Calculated properties

Q: What does HSE give for a neutral Ca-on-Ba antisite (site 1 of 2) in Ba3CaF8 in I4/mmm (24-atom cell, from the pure elements) (remark: doubtful: it includes the strain energy of another functional's geometry)?
A: The defect formation enthalpy ΔHf is 0.3 eV.

Task: estimate the MS-B86bl result for Pd6Bi5AsSb2 in P1 (dopants far apart) (remark: doubtful: it includes the strain energy of another functional's geometry).
Answer: pair interaction energy (negative = attractive) -0.162 eV

Task: estimate the r2SCAN+SOC result for Mo4C3Si in Pmm2.
Answer: near-Fermi-level density of states (DOS, window half-width ≈ 0.4 eV) 0.347 states/eV per atom

Task: estimate the AK13 result for Ag_Al in chalcopyrite copper aluminum ditelluride (Ag doping level: 10%).
Answer: calculated largest energy gap near the Fermi level 1.959 eV and calculated HOMO-LUMO energy gap ΔEHL 0.000 eV
When undoped CuAlTe2 (I-42d) is measured, the band gap is 2.06 eV (approximate).

Task: estimate the HSE result for a neutral Cd interstitial in Mg2CdZn5O8 in R3m (48-atom cell).
Answer: largest atomic shift in the host crystal 2.105 angstrom

Q: What does r2SCAN+D3(BJ)-ATM give for neutral V_K (site 3 of 3) in K3NaZn2Sn2 in Pm (supercell of 32 atoms) (remark: doubtful: the moment doesn't fit the electron count, so bands are partly filled on this k-mesh)?
A: The cell spin magnetic moment is 0.750 Bohr magnetons and the maximum local spin moment is 0.071 Bohr magnetons.

Q: What does r2SCAN-L give for Fe_V in A15 V3Co (1-in-24 replacement) (remark: doubtful: it includes the strain energy of another functional's geometry)?
A: The ΔE_sub is 0.6 eV.

Q: What does r²SCAN give for Zn_Mn in Ti2MnIr2CoAl2 in P-4m2 (1-in-4 replacement) (remark: doubtful)?
A: The ΔE_sub is 0.0 eV.